Calculated properties

rev-vdW-DF2 with HSE06 band edges predicts that interstitial Co in InAl3P4 (P-43m) (an ordered alloy, with the pure elements as reservoirs) (remark: a lower state may be missing; not checked against measurements) has a midgap formation energy of 1.90 eV and a ground-state defect charge for EF − EV = Eg/2 of 0.00 e.
rev-vdW-DF2 with HSE06 band edges gives the point defect Zr_Zn in cubic ZnS (chemical potentials referenced to the elemental phases) (remark: not checked against measurements) a midgap formation energy of 0.21 eV and a ground-state defect charge for EF − EV = Eg/2 of 2 e.
r²SCAN with HSE06 band edges predicts that K on Li's site in ferroelectric LiNbO3 (R3c) (with the pure elements as reservoirs) (remark: not converged with the cell's size; not checked against measurements) has a midgap formation energy of 2.00 eV and a ground-state defect charge for EF − EV = Eg/2 of 0.00 e.
r²SCAN+rVV10 with HSE06 band edges predicts that the point defect Ge_Bi in BiSbTe₃ (No. 10) (ordered structure, atoms exchanged with the bulk elements) (remark: an unsure finite-size correction; not checked against measurements) has a midgap formation energy of 0.48 eV and a ground-state defect charge for EF − EV = Eg/2 of -1 e.
HSE06 gives the point defect Re_Ti in tetragonal TiPbO₃ (chemical potentials referenced to the elemental phases) (remark: a hybrid suits this metal reservoir poorly; not checked against measurements) a midgap formation energy of 5.86 eV, a ground-state defect charge for EF − EV = Eg/2 of 2 e, a charge-state +3 formation energy (EF at the VB maximum) of 1.58 eV, a charge-state +2 formation energy (EF at the VB maximum) of 2.75 eV, a charge-state +1 formation energy (EF at the VB maximum) of 4.41 eV and a charge-state 0 formation energy (EF at the VB maximum) of 6.35 eV.
HSE06 predicts that the point defect Sn_Zn in ZnMgO₂ (No. 26) (ordered structure, atoms exchanged with the bulk elements) (remark: not checked against measurements) has a midgap formation energy of 0.41 eV, a ground-state defect charge for EF − EV = Eg/2 of 2 e, a charge-state +2 formation energy (EF at the VB maximum) of -3.45 eV, a charge-state +1 formation energy (EF at the VB maximum) of -0.59 eV and a charge-state 0 formation energy (EF at the VB maximum) of 2.48 eV.
HSE06 predicts that the point defect Cl_As in Al₂SbAs (No. 115) (ordered structure, atoms exchanged with the bulk elements) (remark: not checked against measurements) has a midgap formation energy of 1.06 eV, a ground-state defect charge for EF − EV = Eg/2 of 2 e, a charge-state +2 formation energy (EF at the VB maximum) of -0.28 eV and a charge-state 0 formation energy (EF at the VB maximum) of 1.21 eV.